* Al (Fm3̄m, No. 225), substitutional-interstitial Ti-O pair (Ti on the Al site), 108-site supercell, 4.33 Å apart, sharing 1 host neighbour, O beside 4 Al: r2SCAN relaxation volume change ΔV_rel on pairing 0.2 Å3, maximum host-atom displacement 0.16 angstrom, net Bader charge of titanium 0.92 e, minimum Ti-Al distance 2.72 angstrom, distance of the titanium atom from its nominal lattice position 0.01 angstrom, net Bader charge of oxygen -1.86 e
* the reaction CH3C(CH2)(CH3)N* → CH3C(CH2)CH3* + N* on Mo(321): r²SCAN+rVV10//rev-vdW-DF2 (remark: not checked against measurements) energy change of the surface reaction, each species adsorbed on its own -0.22 eV
* a-Si₃N₄ slab terminated by NH₂ (4.3 nm⁻²) and NH (4.3 nm⁻²), bis(ethylbenzene)molybdenum adsorbed, 1.16 nm² cell: r²SCAN+rVV10 (remark: crowded by its periodic images; one patch of a glass that a learned potential made; the slab has a lower form) adsorption-induced change in cell dipole moment, positive with the positive end outward -0.03 e Å, shift in the adsorption energy due to zero-point vibrations 0.02 eV, adsorption entropy ΔS_ads at 250 °C and 1 bar, harmonic approximation -192 J/(mol K)
* amorphous InGaZnO_x (In/Ga/Zn molar ratio 1/3/2), O atom (neighbours Ga at 1.87 Å (which has 4 O), Zn at 1.95 Å (4 O), In at 2.15 Å (6 O), In at 2.24 Å (6 O)), defect-free, quenched sample 2: r2SCAN (remark: not checked against measurements; a learned potential made the glass) initial-state chemical shift of the O 1s binding energy from its mean in the defect-free film 0.28 eV
* RhSi (P2₁3, No. 198), free-standing [110] NW (diameter 0.59 nm), 14 atoms per repeat, as Rh7Si7, 300 K, current along the wire: PBEsol + non-self-consistent spin-orbit coupling on rescaled r²SCAN geometries (remark: not checked against measurements) Sharvin conductance at a Fermi-level offset of -0.2 eV 0.663 G₀, Sharvin conductance at a Fermi-level offset of -0.1 eV 1.01 G₀, Sharvin conductance at a Fermi-level offset of +0.1 eV 1.26 G₀, Sharvin conductance at a Fermi-level offset of +0.2 eV 1.56 G₀
* baddeleyite (ZrO₂), interstitial O (Oᵢ), charge +1, spin 1/2, about C1 symmetry, nucleus: Zr with 8 O at 2.10 to 2.30 Å, 2.19 Å from the atom with the most spin: r²SCAN on HSE06 geometries (remark: this charge is never the stable one) ∫(ρ↑ − ρ↓) dV over the atom's Voronoi cell -0.013 electrons
* TiF₄* + AlH₃* → AlH₃F* + TiF₃* on Al₃Ti(110) (Al termination): harmonic transition-state theory on r²SCAN+rVV10//rev-vdW-DF2 (remark: the same calculation in rev-vdW-DF2 missed its lab check on barriers; may include the slab's own magnetism) lg(k_rev/s⁻¹) at 300 °C, site-normalised, unit coverages 7.3
* CH₃CHCH₂* dissociation to CH₃CCH₂* + H* on Ni-terminated δ-Ni₂Si(100) (cell axes ordered b < a < c): RPBE//rev-vdW-DF2 (remark: not checked against measurements) energy change of the surface reaction, each species adsorbed on its own 0.75 eV
* reaction 5 Al(N(CH3)2)3(g) + TiCpCl3(g) → TiAl2(s) + 3 AlCl(g) + 15 CH3NCH2(g) + 5/2 C2H2(g) + 15/2 H2(g): rev-vdW-DF2 (remark: this method missed its lab check, putting depositions too far uphill) reaction energy (electronic) 31.70 eV, reaction free energy at 200 °C with each gas at 1 bar 12.62 eV, reaction free energy at 300 °C with each gas at 1 bar 9.28 eV, reaction free energy at 400 °C with each gas at 1 bar 5.91 eV
* ZnO, F–vacancy defect pair (F_O–V_Zn), charge 0, spin 1/2, about C1 symmetry, nucleus: Zn with 4 O at 1.94 to 2.00 Å, 2.0 Å from the atom with the most spin, the higher in isotropic coupling's size of 2 such: HSE06 eQV_zz/h (⁶⁷Zn) 16.4 MHz, electric field gradient asymmetry parameter 0.34, ∫(ρ↑ − ρ↓) dV over the atom's Voronoi cell 0.006 electrons, spin-up minus spin-down s occupation in the atom's PAW sphere -0.005 electrons, integrated p spin density inside the atomic PAW sphere -0.006 electrons, Nd↑ − Nd↓ in the atom's PAW sphere 0.017 electrons
* LaPd₂Si₂ (I4/mmm, No. 139): r²SCAN+SOC (remark: not checked against measurements) (ρ₀λ)_a, constant mean free path 15.5 ×10⁻¹⁶ Ω m², ρ₀λ product along c (constant mean free path approximation) 8.69 ×10⁻¹⁶ Ω m², direction-averaged ρ₀λ product (constant mean free path approximation) 12.3 ×10⁻¹⁶ Ω m²
* amorphous Si4O5N2, one H2 molecule: transition-state theory on r²SCAN on r²SCAN+rVV10 geometries (remark: not checked against measurements; a learned potential made the glass; uncertain by an order of magnitude or more; a real film may be far more permeable; in some cells the top is approximate, as no saddle converged) decadic logarithm of the gas permeability coefficient in mol/(m s Pa), low-concentration limit, 25 °C, median of 5 model cells -26.2, decadic logarithm of the gas permeability coefficient in mol/(m s Pa), low-concentration limit, 200 °C, median of 5 model cells -21.3, decadic logarithm of the gas permeability coefficient in mol/(m s Pa), low-concentration limit, 400 °C, median of 5 model cells -18.8, decadic logarithm of the gas permeability coefficient in mol/(m s Pa), low-concentration limit, 900 °C, median of 5 model cells -16.1
* AlI on the mixed aluminum/scandium-terminated Al₃Sc (111) surface: RPBE//rev-vdW-DF2 (remark: the same calculation in rev-vdW-DF2 missed its lab check on binding energies) Gibbs adsorption energy within the harmonic approximation at 200 °C and 10 Pa -0.63 eV, Gibbs adsorption energy within the harmonic approximation at 300 °C and 10 Pa -0.38 eV, Gibbs adsorption energy within the harmonic approximation at 400 °C and 10 Pa -0.14 eV
* H at the Σ9 (221)[11̄0] symmetric tilt boundary in face-centred cubic Cu, 1.3 solute atoms per nm²: PBEsol (remark: the same calculation in r2SCAN missed its lab check) solute segregation energy from its most stable site in bulk Cu to the most favourable segregation site (negative for exothermic segregation) -0.18 eV
* SiO₂ on InGaZnO₄ (both amorphous, model 2), In atom (bonded to 5 O at 2.08 to 2.33 Å; 3.6 Å into the amorphous InGaZnO4 from the interface) in a stack: r²SCAN ΔSCF on HSE06 geometries (remark: atoms' shifts narrowly missed their lab check; one small model of the interface) ΔEB(In 3d) referenced to the average line position inside the a-InGaZnO₄ layer 0.23 eV
* dissociative (e,2e) reaction of gas-phase SiH₃I leading to neutral SiH₂I and the H⁺ ion: PBE0-D3(BJ)//ωB97X-D3(BJ) (remark: not checked against measurements) thermochemical reaction threshold ΔE(0 K) 17.24 eV
* GaN, Cd–Si defect pair (Cd_Ga–Si_Ga), net spin 1 μB at charge +1 and 0 μB at charge 0: HISS (remark: such values missed their lab check) E(q = +1, Req of q = 0) − E(q = +1, Req of q = +1) 0.54 eV, Huang–Rhys factor in charge state +1, starting from the geometry of charge state 0 14, effective harmonic phonon energy of the q = +1 potential energy curve in the +1/0 configuration coordinate diagram 31 meV, E(q = 0, Req of q = +1) − E(q = 0, Req of q = 0) 0.68 eV, Huang–Rhys factor in charge state 0, starting from the geometry of charge state +1 16, effective harmonic phonon energy of the q = 0 potential energy curve in the +1/0 configuration coordinate diagram 37 meV
* vacuum-separated HfO₂ (001) slab containing 6 cation planes and constructed from the nonpolar orthorhombic structure (space group Pbcn), indexed on a 4.9 × 5.7 × 5.2 Å cell, bare: LDA on r²SCAN+rVV10 geometries (remark: not checked against measurements) surface energy γ (mean of both faces) 1.87 J/m², ΔE_tot w.r.t. the bulk P21/c phase 728.5 meV per cation, relative energy of the parent bulk polymorph, referenced to bulk monoclinic P21/c 184.9 meV per cation, absolute vacuum-level difference between the two surfaces 0.00 eV
* amorphous InGaO_x (In/Ga = 1/5), Ga atom (bonded to 4 O; 3.86 Å from the defect) at an O vacancy (charge +2; the missing O was bonded to 3 Ga; nearest metals Ga at 2.0 Å, Ga at 2.2 Å, Ga at 2.3 Å, Ga at 3.2 Å and Ga at 3.9 Å): r2SCAN (remark: such values missed their lab check; a learned potential made the glass) ⁷¹Ga quadrupole coupling constant (C_Q) -18.3 MHz, quadrupolar asymmetry parameter ηQ 0.89
* the gas-phase protolysis ZrF4 + HCOOH → Zr(HCOO)F3 + HF: transition-state theory with Eckart tunneling on CCSD(T)//ωB97X-D3(BJ) (remark: the same calculation in ωB97M-V missed its lab check on rates; overstated, as the saddle lies below the reactants; its basis overbinds saddles with such heavy atoms, so the barrier is probably too low) log10 k_HPL at 100 °C (k in cm³/molecule/s) -12.0, log10 k_HPL at 200 °C (k in cm³/molecule/s) -12.4, log10 k_HPL at 300 °C (k in cm³/molecule/s) -12.7, log10 k_HPL at 400 °C (k in cm³/molecule/s) -12.8
* AlCl/Ru(0001), 1.02 nm² cell: RPBE//rev-vdW-DF2 (remark: not checked against measurements; at best metastable in rev-vdW-DF2; lies above a mixture of thinner and denser layers in rev-vdW-DF2) adsorption energy per adsorbate averaged over the adlayer, 10.8 per square nanometre, negative if bound -2.22 eV
* Co/Si-terminated CoSi₂(110) with H in a subsurface interstitial position, 1.2 H atoms/nm², most stable site 2.15 to 4.3 Å deep: rev-vdW-DF2 maximum host-atom displacement 0.21 angstrom, E_strain(host) 0.21 eV
* Sc,Ta-codoped polar orthorhombic HfO₂ (Pca2₁) with 3.12% Sc and 3.12% Ta on the cation sites, stress-free, one quasi-random Hf30ScTaO64 cell: PBEsol average clamped static dielectric constant 22.6, static dielectric constant along the long a axis at fixed strain 20.2, εb at fixed strain (static) 25.1, clamped static relative permittivity along the polar axis c 22.6
* nitrided SiO₂ on the (0001) and (000-1) faces of 4H-SiC, Si atom (bonded to 3 O at 1.63 to 1.64 Å and 1 N at 1.75 Å; 2.5 Å into the amorphous SiO2 from the interface at the Si face (0001) of 4H-SiC) in a stack: PBEsol ΔSCF on HSE06 geometries (remark: atoms' shifts narrowly missed their lab check; one small model of the interface; the frozen core made Si's shifts 12% too large in test molecules; includes this model's interface dipole) ΔBE(Si 2p) vs. the 4H-SiC interior mean 2.05 eV, initial-state component of the Si 2p BE shift (vs. mean BE inside the 4H-SiC) 1.02 eV, final-state screening component of the Si 2p XPS shift from the mean line in the bulk-like region of the 4H-SiC 1.03 eV